Calculated properties

monoclinic Sn9C (Cm) was studied in DFT-PBE, where its ΔEf equals 0.3 eV/atom.
Sn2BiNbO6 (Amm2) was studied in DFT-PBEsol, where its ΔEf equals -1.7 eV/atom.